{"compound": "Y3Mn4ZnAl", "space_group": "No. 12", "method": "r2SCAN+rVV10", "atomic volume [A^3/atom]": 19.7}
{"compound": "CsRb4Au5", "space_group": "No. 87", "method": "DFT-PBE", "crystallographic density Dx [g/cm^3]": 5.21, "energy relative to the most stable decomposition products [meV atom⁻¹]": 15, "cohesive energy per atom [eV per atom]": 2.17}